Calculated properties

According to r2SCAN, the Σ21 (4-21)[11-2] symmetric tilt grain boundary in rock-salt ZrN has a radius of the largest empty sphere, measured to the nearest atom center of 2.15 angstrom.
According to r2SCAN, the Σ3 (111)[1-10] symmetric tilt grain boundary in diamond-cubic Si has a radius of the largest empty sphere, measured to the nearest atom center of 2.52 angstrom.
At the r2SCAN level, the Σ5 (430)/(100)[001] asymmetric tilt grain boundary in bcc Ta shows a radius of the largest empty sphere, measured to the nearest atom center of 2.28 angstrom.
At the r2SCAN level, the Σ9(5 5 11)/(1 1 13)[1-10] asymmetric tilt grain boundary of fcc rhodium (remark: may depend on the cell's size) shows a radius of the largest empty sphere, measured to the nearest atom center of 2.10 angstrom.
At the r2SCAN level, the asymmetric 33.6° grain boundary (-2 -13 5)/(-3 -3 2) (Σ33) in CsCl-type OsAl shows a largest void radius, taken to atomic centers with no atomic radius subtracted of 2.06 angstrom.
At the r2SCAN level, the Σ5 (430)/(100)[001] asymmetric tilt grain boundary in diamond-cubic C shows a radius of the largest empty sphere, measured to the nearest atom center of 1.67 angstrom.
According to r2SCAN, the Σ19 (32-50) twin boundary in WC-type TaN (remark: a lower structure may exist) has a radius of the largest empty sphere, measured to the nearest atom center of 1.94 angstrom.
According to r2SCAN, the (102)[010] symmetric tilt grain boundary in C11b WSi2 (remark: a lower structure may exist) has a radius of the largest empty sphere, measured to the nearest atom center of 2.14 angstrom.
At the r2SCAN level, the [1-10] symmetric tilt grain boundary Σ19(331) in bcc tungsten shows a radius of the largest empty sphere, measured to the nearest atom center of 2.12 angstrom.
At the r2SCAN level, the asymmetric 22.6° grain boundary (13 -11 3)/(7 13 -9) (Σ13) in CsCl-type RuAl shows a largest void radius, taken to atomic centers with no atomic radius subtracted of 2.15 angstrom.
According to r2SCAN, the asymmetric 46.8° grain boundary (1 -12 8)/(14 -3 2) (Σ19) in fcc Ir has a largest void radius, taken to atomic centers with no atomic radius subtracted of 2.30 angstrom.
At the r2SCAN level, the (-111) interface between twin-related β-Ga2O3 domains shows a radius of the largest empty sphere, measured to the nearest atom center of 2.13 angstrom.
According to r2SCAN, the Σ17 (334)[1-10] symmetric tilt grain boundary in fcc Cu (remark: a lower structure may exist; may depend on the cell's size) has a radius of the largest empty sphere, measured to the nearest atom center of 1.91 angstrom.
According to r2SCAN, the (211) twin boundary in θ-CuAl2 has a radius of the largest empty sphere, measured to the nearest atom center of 2.11 angstrom.
According to r2SCAN, the Σ7 (21-30) twin boundary in WC-type WC has a radius of the largest empty sphere, measured to the nearest atom center of 1.88 angstrom.
According to r2SCAN, the Σ17 (410)[001] symmetric tilt grain boundary in L12 Al3Sc has a radius of the largest empty sphere, measured to the nearest atom center of 2.26 angstrom.
At the r2SCAN level, the [11-2] symmetric tilt boundary Σ83 (735) in face-centred cubic gold shows a radius of the largest empty sphere, measured to the nearest atom center of 2.37 angstrom.
According to r2SCAN, the β-Sn (111)[1-10] symmetric tilt grain boundary (remark: r2SCAN puts another bulk phase lower) has a radius of the largest empty sphere, measured to the nearest atom center of 2.65 angstrom.
At the r2SCAN level, the asymmetric 43.2° grain boundary (5 -8 4)/(-10 -2 1) (Σ35) in L12 Al3Lu shows a largest void radius, taken to atomic centers with no atomic radius subtracted of 2.50 angstrom.
According to r2SCAN, the Σ17 (334) symmetric tilt GB about [1-10] in CsCl-type NiAl has a radius of the largest empty sphere, measured to the nearest atom center of 2.05 angstrom.
At the r2SCAN level, the Σ5 (210)[001] symmetric tilt grain boundary in rock-salt HfN shows a radius of the largest empty sphere, measured to the nearest atom center of 2.23 angstrom.
At the r2SCAN level, hcp Ru (20-23)[1-210] symmetric tilt grain boundary shows a radius of the largest empty sphere, measured to the nearest atom center of 2.22 angstrom.
At the r2SCAN level, the asymmetric 46.8° grain boundary (1 -12 8)/(14 -3 2) (Σ19) in fluorite CoSi2 (remark: a lower structure may exist; may depend on the cell's size) shows a largest void radius, taken to atomic centers with no atomic radius subtracted of 2.36 angstrom.
According to r2SCAN, hcp Hf (10-15)[1-210] symmetric tilt grain boundary (remark: may depend on the cell's size) has a radius of the largest empty sphere, measured to the nearest atom center of 2.39 angstrom.